Co1 O2 in C2/m, #12 by r2SCAN+U shifted to the HSE06 gap -> refractive index at 589 nm (at 4° from c) 3.30, refractive index at 589 nm (along b) 3.45, refractive index at 589 nm (nearly perpendicular to the bc plane) 3.64